First-principles data

* Ti2Fe3Pt4 (space group C2/m, monoclinic): MACE-MPA-0 (machine-learned potential) lowest optical phonon frequency at Γ (imaginary shown as negative) 71.34 cm⁻¹
* AuCuSnBi (space group P3m1, trigonal): GGA-PBEsol lowest optical phonon frequency at Γ (imaginary shown as negative) 74.39 cm⁻¹
* Co4Ga3Ge (space group P4/mmm, tetragonal): GGA-PBEsol lowest optical phonon frequency at Γ (imaginary shown as negative) 77.61 cm⁻¹
* FeCo4Al5 (space group P4/mmm): SevenNet-0 (machine-learned potential) lowest optical phonon frequency at Γ (imaginary shown as negative) 94.01 cm⁻¹
* Ti3TaSn2 (space group P-3m1, trigonal): GGA-PBEsol lowest optical phonon frequency at Γ (imaginary shown as negative) 96.75 cm⁻¹
* SrRu2GeAs (space group I4mm, tetragonal): PET-OMAD-S (machine-learned potential) lowest optical phonon frequency at Γ (imaginary shown as negative) 117.4 cm⁻¹
* Ti4AuIn3 (space group P4/mmm, tetragonal): PET-OMAD-S (machine-learned potential) lowest optical phonon frequency at Γ (imaginary shown as negative) 54.97 cm⁻¹
* Cu5Zn6 (space group Immm, orthorhombic): GGA-PBEsol lowest optical phonon frequency at Γ (imaginary shown as negative) 51.18 cm⁻¹
* WCoPt2 (space group I4/mmm, tetragonal): MACE-MPA-0 (machine-learned potential) lowest optical phonon frequency at Γ (imaginary shown as negative) 83.95 cm⁻¹
* MgNiN (space group P4/mmm): GGA-PBEsol lowest optical phonon frequency at Γ (imaginary shown as negative) 218.3 cm⁻¹
* IrSF (space group P3m1): SevenNet-l3i5+D3(BJ) (machine-learned potential) lowest optical phonon frequency at Γ (imaginary shown as negative) 184.0 cm⁻¹
* TiTa2Nb2 (space group C2/m, monoclinic): GGA-PBEsol lowest optical phonon frequency at Γ (imaginary shown as negative) 78.46 cm⁻¹